With HSE06 (partly with r2SCAN force constants) + T-matrix and Boltzmann transport, we obtain for the point defect Zn_{C} in β-silicon carbide (q = +4, Zn relaxed into a vacancy–Zn_i-like complex, phonon–electron scattering omitted, n_def = 1 × 10^20 cm^-3) (remark: the same calculation in r2SCAN missed its lab check on dopants that give free carriers; the defect's scattering is probably a little low; may not be converged in the phonon mesh; from a small supercell, whose images affect the defect strongly) a lattice thermal conductivity at 300 K (free paths limited by boundaries to 20 nm) of 27.0 W/(m K), a lattice thermal conductivity at 300 K (free paths limited by boundaries to 100 nm) of 51.5 W/(m K) and a lattice thermal conductivity at 300 K (free paths limited by boundaries to 1000 nm) of 75.2 W/(m K).
Calculations on Cr on Al's site in α-Al2O3 (space group R-3c) (neutral, 3 unpaired electrons, 1e20 defects/cm³, averaged over directions) with r2SCAN + T-matrix and Boltzmann transport (remark: this method missed its lab check; leaves out scattering by the defect's spin or reorientation) yield a lattice thermal conductivity at 300 K (with only the defect's mass change) of 37.0 W/(m K) and a lattice thermal conductivity at 300 K (with only the defect's force-constant change) of 38.5 W/(m K).
With PBEsol (partly with r2SCAN force constants) + T-matrix and Boltzmann transport, we obtain for the point defect Be_{In} in indium arsenide (q = -1, defect density 1×10²⁰ cm⁻³, without phonon-carrier scattering) (remark: the same calculation in r2SCAN missed its lab check on dopants that give free carriers; the defect's scattering is probably a little low; the host's gap nearly or wholly closes in this functional) a lattice thermal conductivity at 300 K (free paths limited by boundaries to 20 nm) of 2.57 W/(m K), a lattice thermal conductivity at 300 K (free paths limited by boundaries to 100 nm) of 5.05 W/(m K) and a lattice thermal conductivity at 300 K (free paths limited by boundaries to 1000 nm) of 9.56 W/(m K).
Calculations on the point defect F_{i} in germanium (charge state -1, free-carrier scattering neglected) with r2SCAN + T-matrix and Boltzmann transport (remark: this method missed its lab check on dopants that give free carriers) yield a lattice thermal conductivity at 300 K (1e17 defects/cm³) of 60.4 W/(m K), a lattice thermal conductivity at 300 K (1e18 defects/cm³) of 60.1 W/(m K), a lattice thermal conductivity at 300 K (1e19 defects/cm³) of 58.3 W/(m K), a lattice thermal conductivity at 300 K (1e20 defects/cm³) of 49.3 W/(m K) and a lattice thermal conductivity at 300 K (1e21 defects/cm³) of 30.9 W/(m K).